DFT results

* WO3 (P21/c): hybrid DFT (HSE06) calculated bandgap energy 3.11 eV [observed: WO3 (phase not stated): band gap 2.8 eV (orthorhombic)]
* Mo2C (010) on a cubic BN (110) substrate: r2SCAN+rVV10 (remark: this method failed a lab check: work of separation) work of separation 2.39 J/m2
* CaF2 (111) grown on BiO2 (001), coincidence cell 2: r2SCAN+rVV10 with HSE06 band edges band offset VBM(CaF2) − VBM(BiO2) -2.45 eV, band offset CBM(CaF2) − CBM(BiO2) 4.73 eV
* CuAl (11-2) on a P2O5 (100) substrate: r2SCAN+rVV10 (remark: this method failed a lab check: work of separation) work of separation 0.219 J/m2
* Bi2Te2Se/GeH bilayer: HSE06 with r2SCAN's spin-orbit shift calculated E_g(GeH) 1.95 eV
* P42/mnm TiO2(100) on Pnma Mg2SiO4(100): r2SCAN+rVV10 with HSE06 band edges band offset VBM(TiO2) − VBM(Mg2SiO4) 0.768 eV, band offset CBM(TiO2) − CBM(Mg2SiO4) -2.64 eV
* interface of In0.5625Al0.0625Ga0.375As with InAlP (In content 68.75%), (001) orientation, at the in-plane lattice constant of InP: HSE06 + SOC band offset CBM(In0.6875Al0.3125P) − CBM(In0.5625Al0.0625Ga0.375As) 0.684 eV, band offset VBM(In0.5625Al0.0625Ga0.375As) − VBM(In0.6875Al0.3125P) 0.459 eV, calculated E_g(In0.5625Al0.0625Ga0.375As) 0.691 eV, calculated E_g(In0.6875Al0.3125P) 1.83 eV
* PrCd (110) on a KF (100) substrate, coincidence cell 2: r2SCAN+rVV10 (remark: this method failed a lab check: work of separation) work of separation 0.507 J/m2
* 1L ZrSe2 on a Pt (111) electrode: r2SCAN+rVV10 with HSE06 band edges (remark: the sheet didn't stay whole; this method failed a lab check: a barrier's change between two contacts, against spectra) electron barrier height 0.506 eV, hole barrier height 0.536 eV
* Ti on CdSe(10-10): DFT (r2SCAN) interface energy -0.679 J/m2
* interface between amorphous Hf0.8Ti0.2O2 and GaN: r2SCAN with hybrid band edges (remark: a learned potential made the glass) valence-band offset ΔE_v (barrier for holes) 1.18 eV
* Co (0001) deposited on Pb-ended PbTiO3 (100) (tetragonal perovskite type): r2SCAN+rVV10 (remark: this method failed a lab check: a work of adhesion's change between two substrates) work of separation 1.04 J/m2, work of adhesion W_ad (at most 2γ_metal) 1.04 J/m2, θ_c 126 degrees
* cubic TaN (100) on a NaF (100) substrate, coincidence cell 2: r2SCAN+rVV10 (remark: this method failed a lab check: work of separation) work of separation 0.525 J/m2
* Pt (100) on a NaRhO2 (10-14) substrate: r2SCAN+rVV10 (remark: this method failed a lab check: work of separation) work of separation 2.09 J/m2
* Cmcm CaSO4(010) on P43212 ZnP2(001): r2SCAN+rVV10 work of separation 0.484 J/m2, minimum interfacial distance 2.17 angstrom, interface dipole -0.457 eV
* interface of AlGaN (Al content 12.5%) with InGaN (In content 25%), (0001) orientation, at the in-plane lattice constant of GaN: HSE06 + SOC band offset CBM(In0.25Ga0.75N) − CBM(Al0.125Ga0.875N) -0.802 eV, calculated E_g(Al0.125Ga0.875N) 3.47 eV, calculated E_g(In0.25Ga0.75N) 2.30 eV